Calculated properties

HSE06-D3(BJ)//r2SCAN+rVV10 with a CCSD(T) cluster correction predicts that the etch step (*O)2SiF2 + H2O(g) → (*O)SiF2(OH) + *OH (H2O breaking the Si-O back bond; once the site has reacted with 1 HF) on a-SiO2 with a free-OH surface coverage of 1.4 groups/nm² (Si site with initial bond lengths Si-F 1.58, 1.58 Å and Si-O 1.59, 1.60 Å, breaking the 1.60 Å bond, 1.45 nm² cell) (remark: r2SCAN+rVV10 missed its lab check on barriers; one patch of a glass that a learned potential made; one site of one small amorphous model; the surface is metastable, as it has a lower form) has a forward barrier from the adsorbed state of 1.20 eV, a saddle-point energy relative to the separated-reactant asymptote of 0.85 eV, a reverse activation barrier of 0.88 eV and an effective activation energy E_a,eff (greatest rise from any state to any later state) of 1.20 eV.